compound, space group, method, formation energy per atom [eV per atom]
ThNiPb, F-43m, DFT-r2SCAN, -0.58